Simulation summary

At the PBE level, CsCl-type GaIr in Pm-3m shows a density ρ of 15.20 g/cm³, a mean nearest-neighbor separation of 2.649 Å, a lattice constant a of 3.059 Å and a mean distance between the gallium site and the 8 closest atoms of 2.649 Å. As measured, GaIr (Pm-3m) has a = 3.004 Å (CsCl type).

According to PBEsol, ZnCdMg4O6 in P2/m has a bulk modulus B0 of 159 GPa.

At the MEAM (force field) level, FePd in R-3m shows a lowest zone-centre optic mode frequency (negative when imaginary) of 90.82 cm⁻¹.

At the HSE06@PBE level, BiTlCs2Br6 in Fm-3m shows a computed Eg (direct) of 2.244 eV.

According to PBE, InGa5Sc2N8 in P-42m (on the lattice of InGa5Al2N8) has a computed Eg (direct) of 2.658 eV.

According to PBE, InAl3N4 in P-43m (at 1.5 GPa) has a lattice constant a of 4.545 Å, a density ρ of 4.454 g/cm³, a mean nearest-neighbor separation of 1.947 Å, a minimum first-shell distance around In of 2.124 Å, a maximum distance from In to its first-shell neighbors of 2.124 Å and a relative volume variation of -0.847 %.

According to PBEsol, In5N2As3 in C2 (-1.5% biaxial strain in the (001) plane, other dimensions held) has a mean nearest-neighbor separation of 2.296 Å, a minimum first-shell distance around As of 2.584 Å and a maximum distance from As to its first-shell neighbors of 2.620 Å.

According to EAM (force field), Co3Pd2Ni3 in Pm (-1% biaxial strain in the (001) plane) has a total energy per atom referenced to zero strain of 2.441 meV/atom and a mean biaxial stress (tension positive) of -3.300 GPa.

According to r2SCAN, Sr3V2O8 (strontium orthovanadate) in R-3m (remark: doubtful) has a hole effective mass mh* harmonically averaged over directions of 2.211 m₀.

At the PBEsol0 level, MoSnS4 in P-6m2 (biaxial ε∥ = -0.75%, (0001) plane) shows a computed Eg (direct) of 2.486 eV.

At the r2SCAN level, Sr4Bi2PN in Amm2 shows a V/N of 30.9 Å³ per atom.

At the WC level, Sb2GaP3 in P-6m2 shows a formation energy from the elements of 0.24 eV atom⁻¹.

According to r2SCAN+rVV10, WSbCl in P-6m2 (at 1 GPa) has a computed electronic band gap of 0.00 eV.

At the PBE+D3(BJ) level, ZnGeN2 in P-6m2 shows a density ρ of 5.332 g/cm³, a mean nearest-neighbor separation of 1.879 Å, a lattice constant a of 3.254 Å, a lattice parameter c of 5.638 Å and a mean distance between the germanium site and the 3 closest atoms of 1.879 Å.

According to PBE0@PBE, a 2D sheet of Sn3HfSe6S2 (biaxially strained in plane by -0.75%) has an electron affinity χ of 5.29 eV.

At the PET-OMat-S (machine-learned potential) level, RhMgGe3 in I4mm shows a C44 of 14.23 GPa and a ν (Hill average) of 0.418.

At the PBE level, GeSi2O6 in C222 (+1% [001] uniaxial strain) shows a lattice constant a of 5.178 Å, a lattice parameter b of 9.095 Å, a lattice parameter c of 5.782 Å, a density ρ of 2.742 g/cm³, a mean nearest-neighbor separation of 1.648 Å and a mean lateral strain ε_lat of -0.434 %.

According to MACE-MPA-0+D3(BJ) (machine-learned potential), CoIrSi2 in P21 (biaxial ε∥ = +2.4%, (001) plane) has a V/N of 12.0 Å³ per atom.

At the RPBE+SOC level, Mg3GaN in Pm-3m shows a computed electronic band gap of 0.00 eV.

At the PBE level, Ge3Si3N8 in Pm shows a conduction-band effective mass of 0.40 m₀.

At the Stillinger-Weber (force field) level, HgCdTe2 in Cm shows a V/N of 33.8 Å³ per atom.

According to PBE+rVV10L, CsCu2F3 in Cmcm has a conduction-band effective mass of 1.38 m₀.

According to PBE+U, PtGd4Mg in F-43m has a highest spin moment of any atom of 7.080 μ_B.

At the PBEsol level, MgCaGe in F-43m (biaxial ε∥ = -1%, (111) plane) shows a computed Eg (direct) of 1.083 eV.